DFT results

Mo(NMe2)4 adsorbed on amorphous SiO2 with 4.1 F per nm², coverage 0.69 per nm², reacted: 1 of its N on 1 Si, its Mo on 2 O, inserted into a surface bond, and in the surface 1 Si-O bond opened by r²SCAN+rVV10 (remark: not checked against measurements; one small patch, and a learned potential made the glass; the surface is metastable, as it has a lower form; other products may be lower) → E_ads for reactive adsorption from the gas phase (negative if exothermic) -0.91 eV